Calculated properties

compound; space group; case; functional; remark; result
KGaSe2; I-42d; -; LDA; -; harmonic mean of the directional hole effective masses 0.469 m₀
zeta-diniobium pentoxide; -; -; PBEsol; -; harmonic mean of the directional hole effective masses 3.524 m₀
In6Al3GaP10; Pm, no. 6; biaxially strained by -4.5% in the (100) plane, cell otherwise fixed; r2SCAN; -; "harmonic mean of the directional hole effective masses 0.288 m₀; strain energy Es 61.48 meV atom⁻¹; avg. in-plane stress (+ = tension) -10.13 GPa"
Sr2AuAsO6; C2/m, no. 12; -; r2SCAN; -; harmonic mean of the directional hole effective masses 2.911 m₀
Na4K2I5Cl; C2/m, no. 12; sheared by +1.2% between the [010] and [001] axes; HSE06; -; "harmonic mean of the directional hole effective masses 0.985 m₀; strain energy Es 0.104 meV atom⁻¹; shearing stress 0.077 GPa"
Al3As2Sb; P31m, no. 157; -; PBEsol; -; harmonic mean of the directional hole effective masses 0.248 m₀
CuGaSi2O6; R3, no. 146; -1% (0001) biaxial strain; TASK; doubtful; harmonic mean of the directional hole effective masses 5.299 m₀
C6H6IP; P2_1/m, no. 11; uniaxially strained by -2.4% along [010]; r2SCAN+D3(BJ); -; "harmonic mean of the directional hole effective masses 2.812 m₀; strain energy Es 0.367 meV atom⁻¹; uniaxial stress (tension positive) -0.405 GPa"
Zr2PtS4Se2; Cm, no. 8; -; GLLB-SC; -; harmonic mean of the directional hole effective masses 0.524 m₀
MoWN4; P-6m2, no. 187; +2% (11-20) biaxial strain; PBEsol; -; "harmonic mean of the directional hole effective masses 0.425 m₀; strain energy Es 19.42 meV atom⁻¹; avg. in-plane stress (+ = tension) 16.46 GPa"
InAl2Sb3; Imm2, no. 44; sheared by +1.5% between the [010] and [100] axes; PBEsol; -; "harmonic mean of the directional hole effective masses 0.123 m₀; strain energy Es 0.387 meV atom⁻¹; shearing stress 0.267 GPa"
Mg4Zn4TeSSe6; Cm, no. 8; -; PBEsol; -; harmonic mean of the directional hole effective masses 0.344 m₀
Mg2CdI6; C2/m, no. 12; -; r2SCAN+rVV10; doubtful; harmonic mean of the directional hole effective masses 0.767 m₀
YSc4InN6; P3m1, no. 156; -; PBEsol; -; "harmonic mean of the directional hole effective masses 0.394 m₀; VRH shear modulus G 131.9 GPa; E_Hill 323.9 GPa; elastic constant C11 391.8 GPa; elastic constant C12 108.3 GPa"
C2A; Ima2, no. 46; external pressure of 8 GPa; HSE06; doubtful; harmonic mean of the directional hole effective masses 1.220 m₀
KLiCrO4; I-4; +2% biaxial strain in the (001) plane, other dimensions held; HSE06; doubtful; harmonic mean of the directional hole effective masses 5.993 m₀
AlAgMo2O8; P-3m1; -; HSE06; doubtful; harmonic mean of the directional hole effective masses 4.429 m₀
lithium metatantalate; Cmmm, no. 65; -; GLLB-SC; -; harmonic mean of the directional hole effective masses 2.470 m₀
In2AlN3; P3m1, no. 156; uniaxially strained by +0.5% along [0001]; LDA; -; harmonic mean of the directional hole effective masses 0.255 m₀
MgCd2Zn2O5; P1, no. 1; -3% (001) biaxial strain; PBEsol; doubtful: it relaxed to a cell whose proportions differ from the given one's by over 8%; "harmonic mean of the directional hole effective masses 0.324 m₀; strain energy Es 6.663 meV atom⁻¹; avg. in-plane stress (+ = tension) -2.690 GPa"
C8H6N2S6; P2_1/c, no. 14; external pressure of 1 GPa; LDA; -; harmonic mean of the directional hole effective masses 0.986 m₀
AuPF6; C2/c, no. 15; -; PBEsol; doubtful; harmonic mean of the directional hole effective masses 5.349 m₀
HfAl2F8; C2/m, no. 12; -2% (010) biaxial strain; TM; -; harmonic mean of the directional hole effective masses 1.985 m₀
SrPbSCl2; P2/m, no. 10; cell parameters taken from SrCaSCl2; rev-vdW-DF2; -; harmonic mean of the directional hole effective masses 1.747 m₀